{"formula": "Ba2SrS3", "sg": "Immm", "xc": "r2SCAN+rVV10", "m_e* along a [m0]": 0.41, "m_e* along c [m0]": 0.43, "b-axis electron effective mass [m0]": 0.50}
{"formula": "Rh6Ir2Cu intermetallic", "sg": "C2/m, No. 12", "xc": "r²SCAN", "d_NN(Rh–Ir) [Å]": 2.65, "d_NN(Rh–Cu) [Å]": 2.66}